Calculated properties

Q: What does DFT (PBEsol) give for the P_Te defect in a sheet of tungsten telluride (1 in 24) (remark: doubtful)?
A: The substitution energy E_sub is 0.5 eV.

Q: What does DFT (PBEsol) give for Co₂HfSi₂(100) surface (space group I4/mmm) (5.5 Å film)?
A: The surface energy σ is 2.9 J/m2.

Task: estimate the DFT (PBEsol) result for Bi substituting for Se in a sheet of NbSSe (1 in 12) (remark: doubtful: the average over energy may be far from the value at the Fermi level itself, and can even change the other way).
Answer: density of states N(E) averaged over approximately EF ± 0.4 eV 0.643 states/eV per atom

Task: estimate the DFT (PBEsol) result for Co3NiSi8 (space group Pmmm).
Answer: density of states N(E) averaged over approximately EF ± 0.4 eV 0.261 states/eV per atom

Q: What does MACE-MPA-0 (machine-learned potential) give for tetragonal scheelite bismuth orthovanadate(001) surface (space group I4₁/a) (11.6 Å film)?
A: The surface energy σ is 0.3 J/m2.

Q: What does DFT (PBE) give for RuNiSnSi (space group Pmn2₁)?
A: The density of states N(E) averaged over approximately EF ± 0.2 eV is 0.439 states/eV per atom.

Q: What does DFT-LDA give for a two-dimensional structure of alpha-magnesium dichloride (space group R3̄m) (4 layers)?
A: The computed E_gap is 5.4 eV.
Experiment gives bulk MgCl2 (R-3m) a band gap of 9.2 eV.

Task: estimate the SevenNet-l3i5 (machine-learned potential) result for the (001) surface of NiWO4 (space group P2/c) (4.9 Å film) (remark: not the ground state).
Answer: surface energy σ 1.1 J/m2